Calculated properties

surface-chlorinated (-111)-oriented monoclinic HfO₂ carrying 2.3 terminally bound and 6.9 bridge-bonded Cl per nm², (cyclopentadienyl)tris(dimethylamido)hafnium adsorbed, 1.31 nm² surface unit cell
functional: rev-vdW-DF2//r²SCAN+rVV10
remark: not checked against measurements; includes the strain of a crowded layer
molecular E_ads, negative for exothermic adsorption: -0.66 eV